DFT results

Ruddlesden-Popper Sr5Ti4O13, (001) film at -1% biaxial strain, space group Ccce, the ideal Ruddlesden-Popper cell's axes a ≤ b
functional: PBEsol on r2SCAN+rVV10 geometries
remark: not checked against measurements
average a-axis dynamical effective charge of oxygen: -3.19 e
avg. O Born effective charge (BEC, bb component): -3.19 e
mean O Born charge Z* parallel to the c axis: -2.95 e